Compound	Space group	Method	Remark	Pugh's ductility index (B/G)	Longitudinal wave velocity [km s⁻¹]	Transverse acoustic velocity [km s⁻¹]	Debye sound velocity vD [km s⁻¹]	Debye temperature θD [K]	Amorphous limit of the lattice thermal conductivity [W m-1 K-1]
Y3TaB7	Cmcm	DFT (r2SCAN)	metallic, and in good metals electrons carry most of the heat	1.20	7.44	4.67	5.14	664	1.8
tetragonal NiRh4Ir4	I4/mmm	DFT (r2SCAN)	metallic, and in good metals electrons carry most of the heat	1.77	5.70	3.24	3.60	449	1.2
tetragonal Ba4Pd2Au	I-42d	DFT (r2SCAN)	metallic, and in good metals electrons carry most of the heat	2.53	2.47	1.26	1.41	128	0.26
cubic Zr4Zn2C	Fd-3m	DFT (r2SCAN)	metallic, and in good metals electrons carry most of the heat	2.24	5.52	2.92	3.26	373	0.93
tetragonal LaAu2Ge2	P4/nmm	DFT (r2SCAN)	metallic, and in good metals electrons carry most of the heat	3.43	3.65	1.67	1.88	203	0.51
Sc4MgAl3	P4/mmm	DFT (r2SCAN)	metallic, and in good metals electrons carry most of the heat	1.58	6.80	3.99	4.42	485	1.1
YNi6Al6	Immm	DFT (r2SCAN)	metallic, and in good metals electrons carry most of the heat	1.71	6.84	3.92	4.35	547	1.5
AgBiSBr2	Cmcm	r²SCAN+rVV10	-	2.56	3.20	1.62	1.82	183	0.41
tetragonal FeON	I4/mmm	DFT (r2SCAN)	-	2.66	7.23	3.62	4.06	551	1.7
tetragonal SrCoIrGe2	I-4m2	DFT (r2SCAN)	metallic, and in good metals electrons carry most of the heat	1.40	4.35	2.64	2.91	329	0.77
orthorhombic TiPd3Au4	Immm	DFT (r2SCAN)	metallic, and in good metals electrons carry most of the heat	3.51	3.95	1.80	2.02	238	0.66
tetragonal Mg2ZnIn8	P4/mmm	DFT (r2SCAN)	metallic, and in good metals electrons carry most of the heat	6.28	2.91	1.06	1.20	123	0.33
tetragonal Co2NiGa4	I4/mmm	DFT (r2SCAN)	metallic, and in good metals electrons carry most of the heat	2.17	5.48	2.93	3.27	413	1.1
tetragonal KGdTe4	P4/nbm	r²SCAN+rVV10	-	1.54	3.14	1.85	2.05	189	0.36
orthorhombic Sc3CrC3	Cmcm	DFT (r2SCAN)	metallic, and in good metals electrons carry most of the heat	1.79	8.13	4.60	5.12	642	1.7
cubic ZrGeF6	Fm-3m	DFT (r2SCAN)	-	3.64	5.40	2.42	2.73	304	0.79